Computed values

Sr3Hf2PbO9 (P-3m1) / r2SCAN (remark: doubtful) / hole mass (harmonic mean over directions): 1.266 m_e
ordered KNa0.5Li0.5Te (P-4m2, tetragonal) / LC-ωPBE / calculated band gap: 7.73 eV
TaCu5 (P-62m) / HSE06 / density of states within about 0.2 eV of the Fermi level: 0.291 states/eV per atom
Mg3Pd4Al2 (P-3m1) / PBEsol / lowest optical phonon at the zone centre (negative if imaginary): 76.29 cm⁻¹ / resistivity from phonons at 300 K (in the basal plane): 7.632 μΩ cm / resistivity from phonons at 300 K (along c): 12.74 μΩ cm / electron-phonon coupling constant λ: 0.354 / electrons' mean free path at 300 K: 13.10 nm
ZrSc (Pmma, orthorhombic), (3+3) SL / r2SCAN / density: 4.695 g/cm³ / mean distance to the nearest neighbour: 3.188 Å / lattice constant a: 5.157 Å / lattice constant b: 9.937 Å / lattice constant c: 5.640 Å / mean distance from Zr to its 12 nearest neighbours: 3.219 Å
ordered In0.8Al0.2Sb (I-4m2, tetragonal), +1.5% shear, axes [110] and [001] / PET-OMat-S+D3(BJ) (machine-learned potential) / energy relative to the unstrained cell: 0.660 meV/atom / shear stress: 0.405 GPa
ordered Ga0.5Al0.5As0.25Sb0.75 (R3m, rhombohedral) / r²SCAN+SOC / formation energy: -0.28 eV per atom
NaLiAg2HfS4 (P-42m, tetragonal) / r2SCAN (remark: doubtful) / hole mass (harmonic mean over directions): 0.929 m_e
WPtCu (P4/nmm, tetragonal) / r2SCAN / phonon-limited resistivity at 300 K: 12.1 μΩ cm
SnSi2 (C2/m, monoclinic) / r2SCAN / mean distance from the Sn site to its 4 nearest neighbours: 2.643 Å
Be2Sn2P3As (C2) / LDA / hole mass (harmonic mean over directions): 0.204 m_e
RuCu3 (Pm-3m, cubic) / SCAN+rVV10 / formation energy: 0.31 eV per atom